At the DFT-LDA level, the (010) facet of CaHfSi2 in Amm2 (d_slab = 6.0 Å) shows an average nearest-neighbor distance ⟨dNN⟩ of 2.594 angstrom, a vertical distance between the film's topmost and bottommost nuclei of 4.619 angstrom and a shortest interatomic contact of 2.366 angstrom.
At the DFT-LDA level, a (001) film of Ti2Ag (about 12 Å thick, with Hf for the outermost Ti) shows an average nearest-neighbor distance ⟨dNN⟩ of 2.809 angstrom, an out-of-plane distance between the outermost atoms of 10.12 angstrom and a substituent–host nearest-neighbor distance in the film of 2.933 angstrom.
According to GGA-PBEsol, the (001) facet of rock-salt lead sulphide (d_slab = 11.8 Å) has an average nearest-neighbor distance ⟨dNN⟩ of 2.738 angstrom, a vertical distance between the film's topmost and bottommost nuclei of 8.728 angstrom and a shortest interatomic contact of 2.729 angstrom.
At the GGA-PBEsol level, the (11-20) facet of Ni2SbAs in P-6m2 (d_slab = 9.4 Å) shows an average nearest-neighbor distance ⟨dNN⟩ of 2.394 angstrom, a vertical distance between the film's topmost and bottommost nuclei of 7.823 angstrom and a shortest interatomic contact of 2.304 angstrom.
At the GGA-PBEsol level, the (100) facet of In2AlSb3 in I-4m2 (d_slab = 9.1 Å) shows an average nearest-neighbor distance ⟨dNN⟩ of 2.739 angstrom, a vertical distance between the film's topmost and bottommost nuclei of 7.443 angstrom and a shortest interatomic contact of 2.648 angstrom.
At the GGA-PBEsol level, the (0001) facet of LiFe6Ge4 in R-3m (d_slab = 6.4 Å) shows an average nearest-neighbor distance ⟨dNN⟩ of 2.464 angstrom, a vertical distance between the film's topmost and bottommost nuclei of 5.107 angstrom and a shortest interatomic contact of 2.432 angstrom.
According to GGA-PBEsol, a (001)-oriented film of potassium metal (thickness ≈ 8 Å, Pb substituted for the outermost K) has an average nearest-neighbor distance ⟨dNN⟩ of 3.195 angstrom, an out-of-plane distance between the outermost atoms of 2.832 angstrom and a substituent–host nearest-neighbor distance in the film of 3.921 angstrom.
At the GGA-PBE level, the (10-10) facet of HfRhGa in P-62m (d_slab = 6.3 Å) shows an average nearest-neighbor distance ⟨dNN⟩ of 2.625 angstrom, a vertical distance between the film's topmost and bottommost nuclei of 4.523 angstrom and a shortest interatomic contact of 2.551 angstrom.
According to GGA-PBE, the (11-20) surface of In3Ga2As3Sb2 in R3m (6.6 Å film) has an average nearest-neighbor distance ⟨dNN⟩ of 2.616 angstrom, a vertical distance between the film's topmost and bottommost nuclei of 5.345 angstrom and a shortest interatomic contact of 2.455 angstrom.
At the PBE+D3(BJ) level, an ultrathin sheet of Sn2PtS4Se2 in C2/m (2 layers thick) shows an average nearest-neighbor distance ⟨dNN⟩ of 2.493 angstrom, an out-of-plane distance between the outermost atoms of 8.725 angstrom and an average interlayer distance d of 5.656 angstrom.
At the PBE+D3(BJ) level, a sheet of GaTeCl in Pnnm (1 layer) shows an average nearest-neighbor distance ⟨dNN⟩ of 2.346 angstrom, an out-of-plane distance between the outermost atoms of 5.243 angstrom, a length of lattice vector a of 4.114 angstrom and a lattice parameter b of 5.777 angstrom.
At the GGA-PBE level, the (11-20) facet of Cd3SeTe2 in P3m1 (d_slab = 6.9 Å) shows an average nearest-neighbor distance ⟨dNN⟩ of 2.731 angstrom, a vertical distance between the film's topmost and bottommost nuclei of 5.108 angstrom and a shortest interatomic contact of 2.620 angstrom.